crystal, case, theory, remark, transition level above valence band of amorphous In2O3 (+2/+1) [eV], transition level above valence band of amorphous In2O3 (+1/0) [eV]
V_O–2F complex near the interface of a-HfO2 on a-In2O3, 0.6 angstroms inside the In2O3 (amorphous) from interface 1, HSE06, one site in one model; a metastable level; the glass itself may hold the carrier; this method missed its lab check, 1.14, 0.68